Simulation summary

SiBrCl2(ads) → SiBrCl(ads) + Cl(ads) on clean Si-terminated ZrSi2(021), axes c < a < b / optB88-vdW//rev-vdW-DF2 (remark: not checked against measurements) / reaction energy (each species adsorbed separately) -0.61 eV
B diffusion along the coincidence interface of Cu(111) with Ta-terminated WC-type TaN(0001), matched at 4:3 surface cells, rotated by 30°, TaN strained by -0.6% and -0.6% / RPBE (remark: the same calculation in r2SCAN missed its lab check; an idealized interface) / energy of the substitutional B above the most stable state of B there 0.38 eV / energy of the interstitial B above the most stable state of B there 0.00 eV
low-density amorphous InGaZnO4 (5.24 g/cm³), O atom (bonded to 1 In and 2 Ga; to 2 In and 2 Ga without the defect; 1.68 Å from the defect) at an O vacancy (charge +2; the missing O was bonded to 1 In and 2 Ga; nearest metals Ga at 2.0 Å, In at 2.6 Å, Zn at 2.8 Å, Ga at 2.8 Å and Ga at 3.2 Å) / HSE06 on r²SCAN geometries (remark: such values missed their lab check; a learned potential made the glass; includes a lasting rearrangement of the glass) / quadrupole coupling C_Q of ¹⁷O 5.76 MHz
ordered Hf0.5Zr0.5O2 [#7], W_Hf–Si_Hf complex, polar orthorhombic phase, Hf and Zr in alternate (001) planes, charge +1, spin 1/2, about C1 symmetry, nucleus: Si with 4 O at 1.64 to 1.69 Å, part of the defect, 4.15 Å from the atom with the most spin / PBEsol on HSE06 geometries (remark: the isotropic part lacks core polarization) / isotropic ²⁹Si hyperfine coupling a -0.06 MHz / axial ²⁹Si hyperfine coupling b (A∥ = a + 2b) -0.20 MHz
reaction Ti(N(CH3)2)2Cl2* → Ti(N(CH3)2)Cl2* + N(CH3)2* on Si-terminated C49-TiSi2(021) (axes a < c < b) / optB88-vdW//rev-vdW-DF2 (remark: this method puts whole depositions too far uphill) / reaction energy (each species adsorbed separately) -0.39 eV
wurtzite AlN [#186], W_Al defect, 1 × 10²⁰ cm⁻³ defects in the +2 charge state, 1 unpaired electron each, excluding scattering by free carriers / PBEsol (partly with r²SCAN force constants) + T-matrix and Boltzmann transport (remark: the same calculation in r2SCAN missed its lab check on dopants that give free carriers; the defect's scattering is probably a little low; leaves out scattering by the defect's spin or reorientation; from a small supercell, whose images affect the defect strongly; the force constants are rough; sensitive to a small gap between the defect's levels) / mean phonon-defect scattering rate (2 THz) 37 ns⁻¹ / mean phonon-defect scattering rate (3 THz) 390 ns⁻¹ / mean phonon-defect scattering rate (4 THz) 200 ns⁻¹ / mean phonon-defect scattering rate (6 THz) 100 ns⁻¹ / mean phonon-defect scattering rate (8 THz) 120 ns⁻¹ / mean phonon-defect scattering rate (12 THz) 160 ns⁻¹
baddeleyite (ZrO2), V_O–Y_Zr complex, charge 0, spin 1/2, on the O site with 3 Zr at a mean 2.09 Å, about C1 symmetry, nucleus: O with 4 Zr at 2.09 to 2.27 Å, 4.99 Å from the atom with the most spin / r²SCAN on HSE06 geometries / quadrupole coupling eQVzz/h of ¹⁷O -0.72 MHz / net spin on the atom (in its Voronoi cell) 0.010 electrons
amorphous InZnO_x (In/Zn = 2/1), In atom (bonded to 5 O; 3.64 Å from the defect) at an O vacancy (charge +2; the missing O was bonded to 2 In and 1 Zn; nearest metals In at 2.4 Å, Zn at 2.6 Å, In at 2.8 Å, In at 3.0 Å and In at 3.1 Å) / LAK on r²SCAN geometries (remark: such values missed their lab check, which had only other elements; a learned potential made the glass) / quadrupole coupling C_Q of ¹¹⁵In -228 MHz
monoclinic Hf0.5Zr0.5O2, space group P21/c, with Y on 3.12% and P on 3.12% of cation sites, fully relaxed Hf15Zr15YPO64 supercell, one special quasi-random structure / DFT (LDA) (remark: not checked against measurements) / energy relative to the polar Pca21 phase -28.8 meV per formula unit
MoO2Br2 at Si-terminated MoSi2(112) (tetragonal polymorph) precovered by 6.5 CH3 per nm², slab cell with a surface area of 1.24 nm² / optB88-vdW//rev-vdW-DF2 (remark: the layer has a lower arrangement that the search missed; may include a further rebuilding of the surface; a rough estimate, and no saddle; the path's top lies elsewhere) / energy to press the molecule through the layer, relative to the gas 0.08 eV
SiH2I2(ads) → SiHI2(ads) + H(ads) on Ni-terminated δ-Ni2Si(100) (axes b < a < c), Cl-precovered at 5.7 nm⁻², slab cell with a surface area of 1.05 nm² / rev-vdW-DF2 (remark: this method missed its lab check on clean surfaces' barriers; an adsorbed state may be short-lived; it may split as it lands) / activation barrier from the adsorbed reactant 0.10 eV
lone Zr ad-atom on Nb(110) / r²SCAN+rVV10 / distance to the nearest Nb atom (at the easiest hop's saddle) 2.61 Å / height above the clean surface's outermost atom (at the easiest hop's saddle) 2.02 Å / Bader charge (at the easiest hop's saddle) 0.44 e / magnitude of its Hirshfeld spin moment (at the easiest hop's saddle) 0.79 μB
3C-SiC crystal (F-43m) with 1.5×10²¹ zinc atoms per cubic centimeter incorporated on 3.12% of its carbon sites, neutral dopants on a regular lattice, r2SCAN cell of the dopant-free crystal, SOC off / HSE06 on r²SCAN geometries (remark: not checked against measurements; the valence band edge is ill-defined) / theoretical mean energy of the second-lowest majority-spin Zn p level in the gap (above the valence band edge) 1.37 eV / theoretical bottom of the second-lowest majority-spin Zn p level in the gap (above the valence band edge) 1.37 eV / theoretical top of the second-lowest majority-spin Zn p level in the gap (above the valence band edge) 1.37 eV / filling of the second-lowest majority-spin Zn p level in the gap 100 % / share on Zn of the second-lowest majority-spin Zn p level in the gap 26 %
In-Ga-Zn oxide (amorphous, 3:2:1 metal atomic ratio), Ga atom (neighbours O at 1.92, 1.92, 1.93, 1.94 and 2.02 Å; nearest metal Zn at 3.11 Å; 4.55 Å from the defect) at an O vacancy with one H 2.8 Å away (charge 0; as H on metal; the missing O was bonded to 1 In, 1 Ga and 2 Zn; the metals nearest to the vacant site are Ga at 2.0 Å, In at 2.0 Å, Zn at 2.2 Å, Zn at 2.5 Å and In at 3.6 Å) / LAK on r²SCAN geometries (remark: not checked against measurements; a learned potential made the glass; it may ionize in a larger cell; the isotropic part lacks core polarization; this form is never the stable one in HSE06) / isotropic ⁶⁹Ga hyperfine coupling 104 MHz / principal ⁶⁹Ga hyperfine value (smallest in size) 100 MHz / principal ⁶⁹Ga hyperfine value (middle in size) 100 MHz / principal ⁶⁹Ga hyperfine value (largest in size) 113 MHz
hydroxylated α-Al2O3(0001) termination with 15.3 μ-OH/nm², Si atom (in SiH; bonded to H, and to 3 O of the surface) of the adsorbed product of the step O-H* + (O)2SiHCl* → (O)3SiH* + HCl (earlier: SiHCl3 binds at O-H and loses Cl as HCl, then the grafted group loses Cl as HCl to another O-H), coverage 0.73 × 10¹⁴ cm⁻² / PBEsol ΔSCF on r²SCAN+rVV10 geometries (remark: not checked against measurements; the product may have lower forms) / core-level Si 2p3/2 binding-energy shift (relative to Si bonded to H and 3 Cl in gaseous SiHCl3) -3.79 eV
one Nb adatom on H-terminated Ru(0001) with H in every fcc hollow / r²SCAN+rVV10 (remark: this method missed its lab check on metal adatoms; one such structure, met by chance) / adsorption energy from the free atom, once it has entered or rearranged the surface -5.483 eV
clean (0001) surface of β-Si3N4, Ta atom (bonded to 5 Cl, and to N of the surface) of intact adsorbed TaCl5, coverage 0.67 × 10¹⁴ cm⁻² / PBEsol ΔSCF on r²SCAN+rVV10 geometries (remark: its lab check passed, but had no case like this; the surface is metastable, as it has a lower form; partly dissociated, with a bond stretched by over 18%; its calibration, in a metal, may not carry over; less sure, as electrons probably drifted into a level that the hole pulls down; less sure for a transition metal in a compound) / core-level Ta 4f7/2 binding energy (from the vacuum level of the adsorbate-free surface, calibrated to one measured line) 31.60 eV
Ru(PF3)4* → Ru(PF3)3* + PF3* on Al/Ru-terminated RuAl(110) / harmonic transition-state theory on RPBE//rev-vdW-DF2 / log10 of the forward rate constant in s⁻¹ (200 °C) 9.4 / log10 of the forward rate constant in s⁻¹ (300 °C) 10.0 / log10 of the forward rate constant in s⁻¹ (400 °C) 10.5 / log10 of the backward rate constant in s⁻¹ (300 °C, per site at unit coverages) -2.5
reaction of aqueous HF plus H3O⁺ that breaks the Ge–N bond in a GeF3-NHGe(OH)3 cluster representing the oxidized surface of germanium nitride, 3 additional explicit water molecules, 1 M preassociated etchant, associative pathway / LC-ωPBE-D3(BJ)/SMD//B3LYP-D4 (remark: this method missed its lab check; rough, as its top isn't a saddle) / Gibbs energy barrier at 25 °C (largest rise from the reactants or any minimum reached first) 48.1 kJ/mol / log10 of the Eyring rate per bond in s⁻¹ (25 °C, 1 mol/L of preassociated etchant) 4.4
zinc-blende GaP [#216], V_Ga–O_P complex, charge -1, spin 1/2, about C1 symmetry, nucleus: P with 3 Ga at 2.33 to 2.37 Å, with the most spin / hybrid DFT (HSE06) / net spin on the atom (in its Voronoi cell) 0.403 electrons / net s spin on the atom (in its PAW sphere) 0.029 electrons / net p spin on the atom (in its PAW sphere) 0.214 electrons / net d spin on the atom (in its PAW sphere) -0.001 electrons
a-Y2Si2O7, reaction Si-O + HF → Si-F + H-O of one molecule with one Si-O bond, at the saddle point for breaking a typical 1.67 Å bond between the Si under attack (4 O neighbors) and the leaving O (2 Si neighbors, bond angle 123°) / r²SCAN+rVV10 (remark: a learned potential made the glass; other bonds change too; the highest of 2 saddles; the H passes by way of another atom; a higher saddle may lie on the way) / distance from the attacked Si to the leaving O 2.23 Å / distance from the attacked Si to the molecule's F 1.74 Å / distance from the molecule's F to the transferred H 2.12 Å / distance from the leaving O to the transferred H 0.97 Å
surface obtained by adding 12.6 F atoms per nm² to bare Al(100), recoil ejection of AlF from the surface, kick along the outward normal to the group AlF as a whole with ligands that it shared with its neighbours, which has 5 Al-F, 2 Al-Al and 1 F-Al bonds to the surface and whose Al lies 1.16 Å below the highest atom, 1.27 nm² cell at 0 K / r²SCAN molecular dynamics (remark: not checked against measurements) / outward kinetic energy left to the AlF once it has escaped (estimated after a recoil of 13.35 eV) 0.18 eV / outward kinetic energy left to the AlF once it has escaped (estimated after a recoil of 13.88 eV) 1.84 eV
Gd-doped, O-deficient tetragonal Hf0.75Zr0.25O2 (P42/nmc) with Gd on 12.5% of cation sites and compensating vacancies on 3.12% of O sites, fully relaxed Hf21Zr7Gd4O62 supercell, one special quasi-random structure / r²SCAN+rVV10 (remark: nearer to cubic than to tetragonal) / mean Bader charge of Gd 2.22 e / mean Bader charge of Hf 2.73 e / mean Bader charge of Zr 2.69 e / mean Bader charge of O -1.37 e
In-Ga-Zn oxide (amorphous, 1:2:1 metal atomic ratio), Ga atom (bonded to 5 O; 3.22 Å from the defect) at an O vacancy with one H 3.5 Å away (charge -1; as H on metal; the missing O was bonded to 1 In and 2 Ga; the metals nearest to the vacant site are In at 1.5 Å, Ga at 1.7 Å, In at 2.6 Å, Ga at 2.9 Å and Ga at 3.2 Å) / LAK on r²SCAN geometries (remark: such values missed their lab check; a learned potential made the glass; metals trap two of the electrons, and in HSE06 such forms are almost never as stable as charge +1) / quadrupole coupling C_Q of ⁷¹Ga 6.2 MHz
single-electron reduction of the [WO2F2(OH)2]²⁻ anion to [WO2F2(OH)2]³⁻ in water / ωB97M-V/SMD//B3LYP-D4 with no outer waters and a literature proton hydration energy (remark: this method missed its lab check; the method's mean absolute error on like measurements is 0.49 V) / standard reduction potential vs SHE -2.07 V
single gallium adatom on 4H-SiC(0001) bearing one H on each top Si atom / r²SCAN+rVV10 (remark: may depend on the cell and k-mesh) / distance to the nearest H atom (at the easiest hop's saddle) 2.20 Å / height above the clean surface's outermost atom (at the easiest hop's saddle) 1.92 Å / Bader charge (at the easiest hop's saddle) 0.16 e / magnitude of its Hirshfeld spin moment (at the easiest hop's saddle) 0.68 μB
wurtzite GaN, N_i–Ge_Ga complex, charge +1, spin 1/2, about C1 symmetry, nucleus: N with 1 N at 1.33 Å, 1 Ge at 1.80 Å and 1 Ga at 1.91 Å, part of the defect, 1.33 Å from the atom with the most spin / PBEsol on HSE06 geometries / isotropic ¹⁴N hyperfine coupling a 6.63 MHz / axial ¹⁴N hyperfine coupling b (A∥ = a + 2b) 16.0 MHz / quadrupole coupling eQVzz/h of ¹⁴N -3.82 MHz / net spin on the atom (in its Voronoi cell) 0.308 electrons
zinc-blende GaAs, Ir_i defect, charge +2, spin 1/2, about Cs symmetry, nucleus: Ga with 4 As at 2.44 to 2.47 Å, 4.1 Å from the atom with the most spin, mean of 2 alike / r²SCAN on HSE06 geometries / net spin on the atom (in its Voronoi cell) 0.026 electrons
Ge(100)-(2×1) with every dimer capped by one OH and one H, the OH groups aligned on one side of the row, adsorbed product of the step O-H* + SiCl4 → O-SiCl3* + HCl, coverage 0.78 × 10¹⁴ cm⁻² / r²SCAN on r²SCAN+rVV10 geometries (remark: the product may have lower forms) / shift of the vacuum level by the adsorbate (relative to the adsorbate-free surface) 0.32 eV
aqueous oxidation of the Si-Si bond of Si(OH)-Si at a corner of a ten-atom cage cut from silicon and capped with H, as on a (111) face (a cluster model of silicon) by H2O2 with F⁻, 3 more explicit waters, c(etchant) = 1 mol/L, etchant preassembled, oxidation in multiple steps / ωB97M-V/SMD//B3LYP-D4 (remark: this method missed its lab check) / electronic energy of the reactant complex relative to the separated reactants -45.8 kJ/mol / electronic energy of the first transition state relative to the separated reactants (Si-O forms and H transfer) 2.3 kJ/mol / electronic energy of the intermediate relative to the separated reactants (adduct) -3.5 kJ/mol / electronic energy of the second transition state relative to the separated reactants (Si-O forms, Si-Si breaks, O-O breaks and H transfer) 26.9 kJ/mol / electronic energy of the product complex relative to the separated reactants -548.2 kJ/mol
gas-phase ligand-exchange reaction InF3 + SiH(CH3)3 → InHF2 + SiF(CH3)3 / transition-state theory with Eckart tunneling on r²SCAN-D4//ωB97X-D3(BJ) (remark: not checked against measurements; overstated, as the saddle lies below the reactants) / log10 of the rate constant in cm³ molecule⁻¹ s⁻¹ (100 °C, high-pressure limit) -10.1 / log10 of the rate constant in cm³ molecule⁻¹ s⁻¹ (200 °C, high-pressure limit) -11.0 / log10 of the rate constant in cm³ molecule⁻¹ s⁻¹ (300 °C, high-pressure limit) -11.5 / log10 of the rate constant in cm³ molecule⁻¹ s⁻¹ (400 °C, high-pressure limit) -11.9
β-Ga2O3 [C2/m], Be on Ga's site next to Ti on Ga's site, charge +1, spin 1/2, on the Ga site with 4 O at a mean 1.84 Å and the Ga site with 6 O at a mean 2.00 Å, about Cs symmetry, nucleus: Ga with 4 O at 1.83 to 1.88 Å, 3.35 Å from the atom with the most spin, mean of 2 alike / r²SCAN on HSE06 geometries / quadrupole coupling eQVzz/h of ⁶⁹Ga 20.1 MHz / net spin on the atom (in its Voronoi cell) 0.000 electrons